Q: What does r2SCAN+rVV10 give for Cu$_{2}$PbSrO$_{2}$Te$_{2}$ (No. 156) (remark: without LO-TO splitting)?
A: The highest zone-center phonon is 505 cm-1.

Task: estimate the DFT (PBEsol) result for RuTa$_{2}$Zr (No. 99) (remark: without LO-TO splitting).
Answer: highest zone-center phonon 223 cm-1

Q: What does DFT (PBEsol) give for Zn$_{3}$BeO$_{4}$ (No. 121) (7.5 GPa) (remark: without LO-TO splitting)?
A: The highest zone-center phonon is 727 cm-1.

Q: What does HSE06 hybrid DFT give for BaRhAsO6 (P312) (remark: without LO-TO splitting)?
A: The highest zone-center phonon is 723 cm-1.

Task: estimate the DFT (PBEsol) result for rubidium phosphide (No. 194) (remark: without LO-TO splitting).
Answer: highest zone-center phonon 157 cm-1

Task: estimate the DFT-LDA result for beta-tin (ε = +1% along [001], all other strain components zero) (remark: without LO-TO splitting).
Answer: highest zone-center phonon 129 cm-1
When Sn (β-Sn, I41/amd) is measured, the highest zone-centre phonon is 126.6 cm⁻¹ (Γ5 mode, zero-pressure value of fit to pressure data, Raman spectroscopy).

Task: estimate the rev-vdW-DF2 result for trigonal Se (P3121) (at 4 GPa) (remark: without LO-TO splitting).
Answer: highest zone-center phonon 196 cm-1
When Se (trigonal, P3121) at ambient pressure is measured, the highest zone-centre phonon is 29.5 meV (A1 mode, Raman).

Task: estimate the DFT (PBEsol) result for Au2CdSiSe2Te2 (C2) (remark: without LO-TO splitting).
Answer: highest zone-center phonon 385 cm-1

Q: What does r2SCAN meta-GGA give for Y$_{2}$SrF$_{8}$ (No. 12) (-1.5% [001] uniaxial strain) (remark: without LO-TO splitting)?
A: The highest zone-center phonon is 457 cm-1.

Q: What does r2SCAN meta-GGA give for BiAsO4 (I41/a) (remark: without LO-TO splitting)?
A: The highest zone-center phonon is 809 cm-1.

Q: What does HSE06 hybrid DFT give for Cs4BeP2 (R-3m) (remark: without LO-TO splitting)?
A: The highest zone-center phonon is 854 cm-1.

Q: What does DFT (PBEsol) give for Al$_{3}$Ag$_{2}$Sr (No. 191) (remark: without LO-TO splitting)?
A: The highest zone-center phonon is 353 cm-1.